Q: What does r²SCAN ΔSCF on r²SCAN+rVV10 geometries give for a C atom (in a molecule with no bond to the surface; bonded to 2 H and 2 C; one of 2 alike) of intact adsorbed Ru(EtCp)2 on HfO2 (amorphous, 6.7 surface OH per nm²) (surface coverage 0.84 nm⁻²) (remark: not checked against measurements; one small patch, and a learned potential made the glass)?
A: The core-level C 1s binding-energy shift (relative to C bonded to 2 H and 2 C in gaseous Ru(EtCp)2) is -0.74 eV, the initial-state part of the C 1s shift (relative to C bonded to 2 H and 2 C in gaseous Ru(EtCp)2) is 0.06 eV and the final-state (screening) part of the C 1s shift (relative to C bonded to 2 H and 2 C in gaseous Ru(EtCp)2) is -0.80 eV.

Q: What does r²SCAN ΔSCF on r²SCAN+rVV10 geometries give for a C atom (bonded to 3 H and Ga, and to W of the surface; one of 2 alike) of intact adsorbed GaMe3 on bare W(110) surface (surface coverage 0.88 nm⁻²) (remark: not checked against measurements; at best metastable, as a reacted form is lower)?
A: The ΔBE(C 1s) vs. C bonded to 3 H and Ga in GaMe3(g) (adsorbate-free surface work function added) is -1.31 eV, the initial-state part of the C 1s shift (relative to C bonded to 3 H and Ga in gaseous GaMe3, after adding the adsorbate-free surface's work function) is 1.58 eV and the final-state (screening) part of the C 1s shift (relative to C bonded to 3 H and Ga in gaseous GaMe3, after adding the adsorbate-free surface's work function) is -2.89 eV.

Task: estimate the HSE06 ΔSCF on r²SCAN+rVV10 geometries result for a C atom (bonded to H, 2 C and Ru, and to Zr of the surface) of intact adsorbed Ru(EtCp)2 on monoclinic ZrO2(-111) hydroxylated to 4.5 bridged OH groups/nm² (surface coverage 0.75 nm⁻²) (remark: not checked against measurements).
Answer: core-level C 1s binding-energy shift (relative to C bonded to H, 2 C and Ru in gaseous Ru(EtCp)2, 1.43, 1.43 and 2.18 Å from its heavy neighbours) -0.68 eV

Q: What does r²SCAN ΔSCF on r²SCAN+rVV10 geometries give for a C atom (in C12H27HfO3; bonded to O and 3 C; one of 3 alike) of reacted Hf(OtBu)4 (split into C12H27HfO3 (on O) and C4H9O (on Mo)) on Mo(110), with half a layer of O in threefold hollows (2×1) (coverage 0.55 per nm²) (remark: not checked against measurements; other products may be lower)?
A: The core-level C 1s binding-energy shift (relative to C bonded to O and 3 C in gaseous Hf(OtBu)4, after adding the adsorbate-free surface's work function) is -0.35 eV, the initial-state part of the C 1s shift (relative to C bonded to O and 3 C in gaseous Hf(OtBu)4, after adding the adsorbate-free surface's work function) is 0.93 eV and the final-state (screening) part of the C 1s shift (relative to C bonded to O and 3 C in gaseous Hf(OtBu)4, after adding the adsorbate-free surface's work function) is -1.28 eV.

Q: What does RPBE ΔSCF on r²SCAN+rVV10 geometries give for a C atom (in CH3; bonded to 3 H, and to Pt of the surface) of the adsorbed product of the step SiMe3* → SiMe2* + Me* (earlier: SiMe3(NMe2) dissociates at its bond to NMe2) on bare Pt(111) surface (surface coverage 0.94 nm⁻²) (remark: not checked against measurements; the program warned about the relaxation's electronic state; the product may have lower forms)?
A: The core-level C 1s binding-energy shift (relative to C bonded to 3 H and Si in gaseous SiMe3(NMe2), after adding the adsorbate-free surface's work function) is -0.92 eV.

Q: What does r²SCAN ΔSCF on r²SCAN+rVV10 geometries give for a C atom (in C3H10NOSi; bonded to 3 H and N; one of 2 alike) of the adsorbed product of the step O-SiMe2(NMe2)* + H2O → O-SiMe(NMe2)(OH)* + CH4 (earlier: SiMe2(NMe2)2 binds at O-H and loses NMe2 as HNMe2) on hydroxylated α-cristobalite SiO2(101) (single silanols, 4.9 OH/nm²) (surface coverage 0.61 nm⁻²) (remark: not checked against measurements; the product may have lower forms)?
A: The C 1s core-level binding energy minus that of C bonded to 3 H and one N in SiMe2(NMe2)2(g) is 0.02 eV.

Q: What does PBEsol ΔSCF on r²SCAN+rVV10 geometries give for a C atom (bonded to 3 H and Si; one of 6 alike) of intact adsorbed SiMe3(NHSiMe3) on bare Ge(100) p(2×2) surface with tilted dimers (surface coverage 0.78 nm⁻²) (remark: not checked against measurements)?
A: The core-level C 1s binding-energy shift (relative to C bonded to 3 H and Si in gaseous SiMe3(NHSiMe3)) is -0.21 eV.

Q: What does HSE06 ΔSCF on r²SCAN+rVV10 geometries give for a C atom (bonded to 3 H and Al; one of 2 alike) of intact adsorbed AlMe2Cl on amorphous Si2N2O (NH2: 1.7 nm⁻², OH: 3.4 nm⁻², NH: 3.4 nm⁻²) (surface coverage 0.85 nm⁻²) (remark: not checked against measurements; one small patch, and a learned potential made the glass; the surface is metastable, as it has a lower form)?
A: The ΔBE(C 1s) vs. C bonded to 3 H and Al in AlMe2Cl(g) is -1.96 eV.

Task: estimate the all-electron r²SCAN ΔSCF on r²SCAN+rVV10 geometries result for a C atom (bonded to 3 H and N; one of 2 alike) of gaseous ethyldimethylamine (NEtMe2) (isolated-molecule calculation).
Answer: XPS chemical shift of C 1s vs. C bonded to 4 H in CH4(g) 0.31 eV

Q: What does r²SCAN ΔSCF on r²SCAN+rVV10 geometries give for a C atom (bonded to 2 H, O and C) of intact adsorbed EtOH on (111)-oriented bixbyite In2O3 with a bare surface (surface coverage 0.56 nm⁻²) (remark: not checked against measurements)?
A: The C 1s BE shift vs. the C bonded to C, O and 2 H in ethanol vapour is -0.24 eV, the initial-state part of the C 1s shift (relative to C bonded to 2 H, O and C in gaseous EtOH) is 1.05 eV and the final-state (screening) part of the C 1s shift (relative to C bonded to 2 H, O and C in gaseous EtOH) is -1.29 eV.

Task: estimate the HSE06 ΔSCF on r²SCAN+rVV10 geometries result for a C atom (bonded to 3 H and C; one of 2 alike) of intact adsorbed iPrOH on bare MgO(100) (coverage 0.71 per nm²) (remark: not checked against measurements).
Answer: carbon 1s binding-energy shift relative to gas-phase (CH3)2CHOH C bonded to 3 H and C, averaged over 2 such atoms -0.82 eV

Task: estimate the r²SCAN ΔSCF result for a titanium substitutional on silicon next to a carbon vacancy in 4H-silicon carbide (4H polytype, charge +2, on the C site with 4 Si at 1.88 to 1.90 Å and the Si site with 4 C at 1.88 to 1.89 Å, atom: C with 3 Si at 1.88 Å and 1 Ti at 2.00 Å, 2.0 Å from the defect) (remark: such values missed their lab check).
Answer: C 1s binding energy shift with respect to the corresponding site in the pristine bulk 0.43 eV, C 1s binding energy minus its site-averaged value in the defect-free lattice 0.41 eV, C 1s initial-state CLS vs. the equivalent site in defect-free bulk 0.69 eV and final-state contribution to the C 1s core-level shift relative to the same site in the perfect crystal -0.26 eV

Task: estimate the PBEsol ΔSCF on r²SCAN+rVV10 geometries result for a C atom (bonded to 3 H and C) of intact adsorbed RuCpEt(CO)2 on bare Cu(111) (coverage 1.14 per nm²) (remark: not checked against measurements).
Answer: core-level C 1s binding-energy shift (relative to C bonded to 3 H and C in gaseous RuCpEt(CO)2, after adding the adsorbate-free surface's work function) -0.95 eV

Q: What does PBEsol ΔSCF on r²SCAN+rVV10 geometries give for a C atom (in C4H10Al; bonded to 3 H and C; 2.5 Å above the adsorbate-free surface's top heavy atom) of reacted AlEt3 (split into C4H10Al (on Ga and O) and C2H5 (on Ga)) on bare β-Ga2O3(010) (coverage 0.73 per nm²) (remark: not checked against measurements; the surface is metastable, as it has a lower form; other products may be lower)?
A: The shift in carbon 1s binding energy from that of carbon bonded to 3 H and one C in the gas-phase AlEt3 monomer is -0.31 eV.

Task: estimate the r²SCAN ΔSCF on r²SCAN+rVV10 geometries result for a C atom (bonded to 3 C and Pt) of intact adsorbed Pt(MeCp)Me3 on bare Co(0001) (coverage 1.19 per nm²) (remark: not checked against measurements; at best metastable, as a reacted form is lower).
Answer: core-level C 1s binding-energy shift (relative to C bonded to 3 C and Pt in gaseous Pt(MeCp)Me3, after adding the adsorbate-free surface's work function) -0.36 eV, initial-state part of the C 1s shift (relative to C bonded to 3 C and Pt in gaseous Pt(MeCp)Me3, after adding the adsorbate-free surface's work function) 1.65 eV and final-state (screening) part of the C 1s shift (relative to C bonded to 3 C and Pt in gaseous Pt(MeCp)Me3, after adding the adsorbate-free surface's work function) -2.01 eV

Task: estimate the r²SCAN ΔSCF on r²SCAN+rVV10 geometries result for a C atom (bonded to H and 2 C; one of 2 alike) of intact adsorbed MgCp2 on pristine GaAs(110) (surface coverage 0.74 nm⁻²) (remark: not checked against measurements; partly dissociated, with a bond stretched by over 18%).
Answer: C 1s binding energy shift relative to C bonded to H, 2 C and Mg in gas-phase MgCp2 -1.17 eV, initial-state term of the C 1s core-level shift versus C with H, 2 C and Mg neighbours in MgCp2 vapour 0.77 eV and screening-induced part of the C 1s core-level shift relative to the C bonded to H, 2 C and Mg in free MgCp2 molecules -1.94 eV

Q: What does PBEsol ΔSCF on r²SCAN+rVV10 geometries give for a C atom (bonded to H and 2 C, and to Ru of the surface; one of 3 alike) of intact adsorbed CoCp2 on pristine RuAl(110) (surface coverage 1.00 nm⁻²) (remark: not checked against measurements; partly dissociated, with a bond stretched by over 18%; may be in another magnetic state; at best metastable, as a reacted form is lower)?
A: The C 1s BE shift from C with 4 bonded H neighbors in CH4 vapor (WF of the adsorbate-free surface added) is -1.97 eV.

Q: What does PBEsol ΔSCF on r²SCAN+rVV10 geometries give for a C atom (in C4H11NSi; bonded to 2 H and Si, and to Si of the surface) of reacted SiMe3(NMe2) (split into C4H11NSi (on N and Si), H (on N) and CH3 (on Si)) on clean β-Si3N4(0001) surface (surface coverage 0.67 nm⁻²) (remark: not checked against measurements; the surface is metastable, as it has a lower form; other products may be lower)?
A: The C 1s BE shift referenced to C attached to 3 H and one Si in TMSDMA vapor is -0.05 eV.

Q: What does r²SCAN ΔSCF on r²SCAN+rVV10 geometries give for a C atom (in C2H6Al; bonded to 3 H and Al; one of 2 alike) of the adsorbed product of the step O-H* + AlMe3 → O-AlMe2* + CH4 on hydroxylated α-Al2O3(0001) surface with 15.3 bridging OH groups per nm² (surface coverage 0.73 nm⁻²) (remark: not checked against measurements; the product may have lower forms)?
A: The ΔBE(C 1s) vs. C bonded to 3 H and Al in AlMe3(g) is -1.98 eV and the ΔBE_initial(C 1s) vs. C bonded to 3 H and Al in AlMe3(g) is -1.10 eV.

Task: estimate the HSE06 ΔSCF on r²SCAN geometries result for C on P's site next to O on P's site in zinc-blende InP in F-43m (charge 0, atom: C with 4 In at 2.18 to 2.26 Å, part of the defect) (remark: such values missed their lab check; one k-point can split like atoms by about 0.3 eV).
Answer: C 1s BE shift referenced to the carbon-on-phosphorus defect with charge -1 0.41 eV

Q: What does PBEsol ΔSCF on r²SCAN+rVV10 geometries give for a C atom (bonded to 3 H and C; one of 4 alike) of intact adsorbed Zr(NEtMe)4 on bare Si(100) p(2×2) surface with tilted dimers (surface coverage 0.42 nm⁻²) (remark: not checked against measurements; partly dissociated, with a bond stretched by over 18%)?
A: The C 1s BE shift relative to C bonded to 3 H and C in isolated gas-phase TEMAZ is 0.18 eV.

Task: estimate the PBEsol ΔSCF on r²SCAN+rVV10 geometries result for a C atom (in C2H5Zn; bonded to 2 H, C and Zn) of reacted ZnEt2 (split into C2H5Zn (on Ta) and C2H5 (on Ta)) on bare Ta(110) surface (surface coverage 0.81 nm⁻²) (remark: not checked against measurements; other products may be lower; a charge-transfer final state, so the main line may lie higher).
Answer: core-level C 1s binding-energy shift (relative to C bonded to 2 H, C and Zn in gaseous ZnEt2, after adding the adsorbate-free surface's work function) -1.46 eV

Q: What does PBEsol ΔSCF on r²SCAN+rVV10 geometries give for a C atom (in C13H17HfO; bonded to 3 C and Hf; one of 2 alike) of reacted Hf(MeCp)2Me(OMe) (split into C13H17HfO (on O) and CH3 (on Ru)) on 0.25 ML O(hcp)/Ru(0001)-(2×2) (surface coverage 0.57 nm⁻²) (remark: not checked against measurements; other products may be lower)?
A: The core-level C 1s binding-energy shift (relative to C bonded to 3 C and Hf in gaseous Hf(MeCp)2Me(OMe), after adding the adsorbate-free surface's work function) is -0.05 eV.

Task: estimate the r²SCAN ΔSCF on HSE06 geometries result for a C atom (bonded to 1 C at 1.57 Å and 3 Si at 1.92 to 1.94 Å; 1.7 Å from the defect's centre; 5.9 Å into the 4H-SiC from the interface at the C face (000-1) of 4H-SiC) at a Si vacancy (charge +1; spin moment 1 μB; 6.4 Å into the 4H-SiC from the interface at the C face (000-1) of 4H-SiC) in a stack of SiO2/4H-SiC structure with polar interfaces (remark: atoms' shifts narrowly missed their lab check; one small model of the interface; the mean of any spin-split line; atoms move off their sites).
Answer: C 1s binding energy minus its average over interior sites of the 4H-SiC without the defect 1.10 eV

Q: What does r²SCAN ΔSCF on r²SCAN+rVV10 geometries give for a C atom (bonded to 3 H and Al; one of 2 alike) of intact adsorbed AlMe3 on pristine GaN(10-10) (surface coverage 1.01 nm⁻²) (remark: not checked against measurements; partly dissociated, with a bond stretched by over 18%; at best metastable, as a reacted form is lower)?
A: The ΔBE(C 1s) vs. C bonded to 3 H and Al in AlMe3(g) is -1.09 eV, the ΔBE_initial(C 1s) vs. C bonded to 3 H and Al in AlMe3(g) is 0.27 eV and the ΔEFS(C 1s) vs. C(3 H, Al) in AlMe3(g) is -1.36 eV.

Q: What does HSE06 ΔSCF on r²SCAN+rVV10 geometries give for a C atom (in C4F6; bonded to 2 C and F) of reacted hexafluorobutadiene (inserted into a surface Ge-Si bond) on Si0.5Ge0.5(100) passivated with OH on the Si end and H on the Ge end of every dimer, switching sides from one dimer to the next in the row (surface coverage 0.82 nm⁻²) (remark: not checked against measurements; one random arrangement of the alloy; other products may be lower; less sure, as electrons probably drifted into a level that the hole pulls down)?
A: The C 1s ΔBE relative to C bonded to 2 C and F in the isolated gas-phase C4F6 molecule is -2.06 eV.

Task: estimate the PBEsol ΔSCF on r²SCAN+rVV10 geometries result for a C atom (bonded to H and 2 C; one of 5 alike) of intact adsorbed aniline on bare Al(111) surface (surface coverage 0.91 nm⁻²) (remark: not checked against measurements).
Answer: core-level C 1s binding-energy shift (relative to C bonded to H and 2 C in gaseous aniline, a mean over 5 such atoms, after adding the adsorbate-free surface's work function) -1.08 eV

Task: estimate the PBEsol ΔSCF on r²SCAN+rVV10 geometries result for a C atom (in C9H24N3Ti; bonded to 3 H and C; one of 3 alike) of the adsorbed product of the step O-H* + Ti(NEtMe)4 → O-Ti(NEtMe)3* + HNEtMe on hydroxylated (001) face of anatase-phase TiO2 bearing 4.7 terminal OH groups per square nanometer (surface coverage 0.78 nm⁻²) (remark: not checked against measurements; the real surface's full reconstruction is left out; the product may have lower forms).
Answer: core-level C 1s binding-energy shift (relative to C bonded to 3 H and C in gaseous Ti(NEtMe)4) -0.20 eV

Q: What does r²SCAN ΔSCF on r²SCAN+rVV10 geometries give for a C atom (in C6H14NSi; bonded to 3 H and C; one of 4 alike) of reacted SiH3(NiPr2) (split into C6H14NSi (on Pd) and 3 × H (on Pd)) on bare Pd(111) surface (surface coverage 0.95 nm⁻²) (remark: not checked against measurements; other products may be lower; the hole is probably overscreened in this small cell)?
A: The C 1s binding energy shift with respect to C bound to 3 H and another C in gaseous SiH3(NiPr2) (adsorbate-free surface's work function added) is -0.50 eV and the C 1s binding-energy shift due to final-state screening (relative to C with bonds to 3 H and C in SiH3(NiPr2) vapour, after adding the adsorbate-free surface's work function) is -1.54 eV.

Task: estimate the RPBE ΔSCF on r²SCAN+rVV10 geometries result for a C atom (in C6H18HfN3; bonded to 3 H and N; C-N 1.47 Å; one of 5 alike) of the adsorbed product of the step Hf(NMe2)4 → Hf(NMe2)3* + NMe2* on bare Rh(111) (coverage 1.01 per nm²) (remark: not checked against measurements; the product may have lower forms).
Answer: core-level C 1s binding-energy shift (relative to C bonded to 3 H and N in gaseous Hf(NMe2)4, a mean over 8 such atoms, after adding the adsorbate-free surface's work function) -0.55 eV

Q: What does HSE06 ΔSCF on r²SCAN+rVV10 geometries give for a C atom (in C5H7O2; bonded to 3 H and C; one of 2 alike) of reacted acetylacetone (enol) (split into C5H7O2 (on La) and H (on O)) on clean h-La2O3(0001) surface (surface coverage 0.83 nm⁻²) (remark: not checked against measurements; other products may be lower; a little less sure, as it converged slowly)?
A: The C 1s chemical shift relative to C bonded to 3 H and C in gas-phase Hacac, mean of 2 such atoms is -1.07 eV.

Q: What does HSE06 ΔSCF on r²SCAN+rVV10 geometries give for a C atom (in C2H5O; bonded to 3 H and C) of the adsorbed product of the step OH* + EtOH → OEt* + H2O on hydroxylated wurtzite ZnO(0001) (5.6 bridging OH/nm²) (surface coverage 0.92 nm⁻²) (remark: not checked against measurements; the slab has an unscreened polarization field; the product may have lower forms)?
A: The carbon 1s core-level binding-energy shift relative to C bonded to 3 H and C in ethanol vapour is -1.81 eV.